First-principles data

## clean (2×2) adatom-reconstructed Si(111) surface, with rest atoms, after uptake of 3.9 I atoms/nm², removal of one surface atom as SiI2(g), 1.53 nm² surface cell
r2SCAN+rVV10 results
remark: not checked against measurements; a rebuilt layer, which a real surface needn't reach; an upper bound
E_removal (easiest site found, any ligands from the surface): 4.67 eV

## bare anatase TiO2(101), reaction AlMe2* → AlMe* + Me* (further dissociation; following AlMe3 → AlMe2* + Me*; the grafted Al is bonded to two O of the surface), 1.16 nm² cell
r2SCAN+rVV10 results
zero-point correction to the activation barrier: -0.01 eV
change in the calculated reaction energy on including ZPE: 0.01 eV

## gas-phase abstraction by NH₂ from Ni(tmeda)Cl₂, giving Ni(CH₃N(CH₂)CH₂CH₂N(CH₃)CH₃)Cl₂ and NH₃, tmeda: tetramethylethylenediamine
transition-state theory with Eckart tunneling on PBE0-D3(BJ)//ωB97X-D3(BJ) (ωB97X-V for some structures) results
remark: not checked against measurements; spin-contaminated
base-10 logarithm of the limiting high-pressure rate constant k_∞ in cm³ molecule⁻¹ s⁻¹ at 100 °C: -18.6
base-10 logarithm of the limiting high-pressure rate constant k_∞ in cm³ molecule⁻¹ s⁻¹ at 200 °C: -17.8
base-10 logarithm of the limiting high-pressure rate constant k_∞ in cm³ molecule⁻¹ s⁻¹ at 300 °C: -17.3
base-10 logarithm of the limiting high-pressure rate constant k_∞ in cm³ molecule⁻¹ s⁻¹ at 400 °C: -16.8

## the aqueous cleavage of the W-N bond of WO2(OH)-NHWO2OH (a cluster model of the oxidised surface of a nitride of W) by H3PO4, 3 further explicit waters, etchant at 1 mol/L, a path on which the metal first binds the new group
ωB97M-V/SMD//B3LYP-D4 results
remark: this method missed its lab check; the vibrations don't confirm a saddle; the metal has fewer neighbors than in many solids, so may react far more easily than its film; the metal may hold too few waters; ωB97M-V's barriers on metals are below measured ones; forms with a further bridge, which can be much lower, were left out
gas-phase electronic term ΔE‡_gas of the Gibbs energy of activation at 25 °C: 77.0 kJ mol⁻¹
continuum solvation component of the Gibbs free energy barrier at 25 °C: -30.1 kJ mol⁻¹
ΔZPE term of the free-energy barrier ΔG‡ at 25 °C: -10.8 kJ mol⁻¹
thermal contribution to the activation enthalpy (excluding zero-point energy) at 25 °C: 2.4 kJ mol⁻¹
contribution of the entropy of activation to ΔG‡ at 25 °C (−TΔS‡): -6.3 kJ mol⁻¹